With HSE06 on r²SCAN+rVV10 geometries, we obtain for wurtzite GaN with 8.33% Ca and 8.33% Ti on the cation sublattice ((0001) film under -2% biaxial strain, one quasirandom Ga₄₀Ca₄Ti₄N₄₈ supercell, lowest of the unconstrained polarization-reversal paths found, 48 f.u. reversed) a calculated VBM–CBM gap (at the transition state) of 2.97 eV.
With HSE06 on r²SCAN+rVV10 geometries, we obtain for rock salt-type AlN:Mg,Sn (16.7% Mg, 16.7% Sn, relative to all cations) (zero stress, one Al₃₂Mg₈Sn₈N₄₈ special quasirandom structure (SQS)) (remark: this method missed its lab check) a calculated VBM–CBM gap (counting any defect levels) of 4.15 eV.
Calculations on a heterobilayer of SnSSe over HfSe₂, stacked AbC AcB, with atomic planes Se, Sn, S from the bottom up in the upper layer (atomic planes listed from the bottom, A/B/C for anions, layers strained to share one in-plane unit cell) with HSE06 on r²SCAN+rVV10 geometries (remark: not checked against measurements) yield a calculated VBM–CBM gap of 1.17 eV.
Calculations on Na-In codoped zincblende ZnO with 25% and 25% of the cations replaced, respectively (zero stress, one Zn₂₄Na₁₂In₁₂O₄₈ special quasirandom structure (SQS)) with PBEsol (remark: the same calculation in HSE06 missed its lab check; a structure has almost no gap, so the k-mesh may be too coarse) yield a calculated VBM–CBM gap (counting any defect levels) of 0.00 eV.
Calculations on a bilayer of ZrSSe (S-Zr-Se from the bottom) on GaSe in AbbA CbA stacking (sites lettered from the bottom, anions in capitals, strained to a common lattice) with HSE06 on r²SCAN+rVV10 geometries (remark: not checked against measurements) yield a calculated VBM–CBM gap of 1.26 eV.
Calculations on polar o-Hf₀.₅Zr₀.₅O₂ co-doped with cation-site Y (6.25%) and anion-site Cl (3.12%) (zero stress, one Hf₁₅Zr₁₅Y₂O₆₂Cl₂ special quasirandom structure (SQS)) with HSE06 (remark: not checked against measurements) yield a calculated VBM–CBM gap (counting any defect levels) of 5.56 eV.
Calculations on polar orthorhombic (Pca21) HfO₂ with Sc on 6.25% of the cation sites and compensating vacancies on 1.56% of the O sites (ε = +1% (biaxial), (001) film, Hf₃₀Sc₂O₆₃ SQS supercell, uniform P reversal, spacer and polar layers trading places) with HSE06 on r²SCAN+rVV10 geometries yield a calculated VBM–CBM gap (at the transition state) of 5.15 eV.
With HSE06 on r²SCAN+rVV10 geometries, we obtain for polar orthorhombic (Pca21) Hf0.5Zr0.5O2 ((101) film at +3% biaxial strain, one quasi-random Hf16Zr16O64 cell, uniform polarization reversal with oxygen crossing the cation planes, through Pbcm) a calculated VBM–CBM gap (at the transition state) of 5.46 eV.
With HSE06 on r²SCAN+rVV10 geometries, we obtain for (Zn, Si) co-doped layered hexagonal AlN with 16.7% Zn and 16.7% Si on the cation sites, layers held flat (in-plane lattice fixed to that of wurtzite (0001) at -2% biaxial strain, one Al₃₂Zn₈Si₈N₄₈ special quasirandom structure) (remark: this method missed its lab check) a calculated VBM–CBM gap (counting any defect levels) of 3.54 eV.
With HSE06 on r²SCAN+rVV10 geometries, we obtain for a bilayer of GaSe-type GaInS2 (S-In-Ga-S from the bottom) on GaSe-type GaInS2 (S-Ga-In-S from the bottom) in AbbA BaaB stacking (atomic planes listed from the bottom, A/B/C for anions and a/b/c for cations) (remark: not checked against measurements) a calculated VBM–CBM gap of 2.49 eV.
With LDA, we obtain for monoclinic (P21/c) HfO2 with Lu on 6.25% of the cation sites and compensating vacancies on 1.56% of the O sites (clamped to the polar phase's (001) plane at -2% biaxial strain, in its own lowest orientation, one quasi-random Hf30Lu2O63 cell) (remark: not checked against measurements) a calculated VBM–CBM gap (counting any defect levels) of 3.50 eV.
With HSE06 on r²SCAN+rVV10 geometries, we obtain for w-ZnO with 2.08% Ce and 2.08% compensating vacancies on the cation sublattice (fully relaxed, one Zn₄₆CeO₄₈ SQS, uniform switching through the layered hexagonal (P6_3/mmc) structure) a calculated VBM–CBM gap (at the transition state) of 2.69 eV.
With HSE06 on r²SCAN+rVV10 geometries, we obtain for monoclinic (P21/c) Hf0.75Zr0.25O2 with La on 6.25% of the cation sites and compensating vacancies on 1.56% of the O sites (stress-free, one quasi-random Hf23Zr7La2O63 cell) (remark: not checked against measurements) a calculated VBM–CBM gap (counting any defect levels) of 5.03 eV.
With HSE06 on r²SCAN+rVV10 geometries, we obtain for polar orthorhombic (Pca21) HfO₂ with La on 6.25% of the cation sites and compensating vacancies on 1.56% of the O sites ((111) film with ε_xx = ε_yy = -1% in the film plane, one Hf₃₀La₂O₆₃ SQS supercell, all polar units switched together via the tetragonal phase) (remark: the tetragonal structure is distorted) a calculated VBM–CBM gap (at the transition state) of 5.32 eV.
Calculations on wurtzite Al0.67Sc0.33N with Mg on 8.33% of the cation sites and Si on 8.33% of the cation sites (stress-free, one quasi-random Al24Sc16Si4Mg4N48 cell, lowest unconstrained path found for polarization reversal in 48 formula units) with HSE06 on r²SCAN+rVV10 geometries yield a calculated VBM–CBM gap (at the transition state) of 3.84 eV.
Calculations on polar o-HfO₂ co-doped on the cation sublattice with Al (12.5%) and Mo (6.25%) (zero stress, one Hf₂₆Al₄Mo₂O₆₄ special quasirandom structure (SQS)) with PBEsol (remark: not checked against measurements) yield a calculated VBM–CBM gap (counting any defect levels) of 1.79 eV.